First-principles data

* FeIr7 (No. 139): DFT-PBEsol N(E) within ~0.4 eV of EF 0.956 states/eV per atom, maximum spin magnetic moment on a single atom 2.656 μB
* Ca7GeN2Sn2 (No. 65): optB86b-vdW N(E) within ~0.4 eV of EF 0.207 states/eV per atom
* Ag3AuSc2 (No. 99): vdW-DF3-opt2 N(E) within ~0.4 eV of EF 0.413 states/eV per atom
* AlC2Zr3 MAX phase, tantalum replacing zirconium (3-fold site), site fraction 1/24: r2SCAN+SOC N(E) within ~0.4 eV of EF 0.262 states/eV per atom